DFT results

In₆TeS₂Se₃ (space group #8) by r2SCAN+D3(BJ) -> average interlayer spacing 8.507 angstrom
SiSTe (space group #14) by HSE06+D3 -> average interlayer spacing 6.978 angstrom
Sb₂Se₃ (space group #14) by rVV10 -> average interlayer spacing 5.117 angstrom
Hf3TiS5Se3 (space group Cm) by rVV10 -> average interlayer spacing 5.968 angstrom
InBr₃ (space group #12) by HSE06+D3 -> average interlayer spacing 6.551 angstrom
HfVSe₃Te (space group #8) by rVV10 -> average interlayer spacing 6.460 angstrom
LiCdI₃ (space group #12) by HSE06+D3 -> average interlayer spacing 11.97 angstrom
Bi₂In₃SbTe₉ (space group #8) by HSE06+D3 -> average interlayer spacing 10.29 angstrom
MnNiS₄ (space group #12) by r2SCAN+rVV10 -> average interlayer spacing 5.284 angstrom
TaSe3 (space group P21/m) by r2SCAN+D3(BJ) -> average interlayer spacing 8.143 angstrom
Bi₂Sb₄STe₈ (space group #8) by HSE06+D3 -> average interlayer spacing 10.26 angstrom
W₅S₇Se₃ (space group #8) by r2SCAN+D3(BJ) -> average interlayer spacing 6.334 angstrom
Hf₂ZrSe₄Te₂ (space group #8) by HSE06+D3 -> average interlayer spacing 6.535 angstrom
Nb₂Mo₂S₃Se₅ (space group #8) by r2SCAN+D3(BJ) -> average interlayer spacing 6.277 angstrom
monoclinic VTe₂ (space group #12) by rVV10 -> average interlayer spacing 6.614 angstrom
SiTe₂ (space group #14) by HSE06+D3 -> average interlayer spacing 6.806 angstrom
Ni₅SnSe₂ (space group #139), 2D slab, 2 layers by r2SCAN+rVV10 (remark: doubtful) -> average interlayer spacing 9.075 angstrom
SnPt₃S₄Se₄ (space group #8) by rVV10 -> average interlayer spacing 5.543 angstrom
Ge₂SeTe (space group #26), 2D slab, 4 layers by r2SCAN+rVV10 (remark: doubtful: the cells may differ in a second way, such as a distortion that only some of them made, so their differences needn't come from the stated change) -> average interlayer spacing 6.014 angstrom
CdMn₂Br₆ (space group #12) by r2SCAN+rVV10 -> average interlayer spacing 6.284 angstrom
ZrVSe4 (space group P2/m) by rVV10 -> average interlayer spacing 6.088 angstrom
TaWMoSe₆ (space group #8) by r2SCAN+D3(BJ) -> average interlayer spacing 6.397 angstrom
CoTeBr (space group #12) by r2SCAN+rVV10 -> average interlayer spacing 6.010 angstrom
NbSn₂PtS₈ (space group #10) by r2SCAN+D3(BJ) -> average interlayer spacing 5.752 angstrom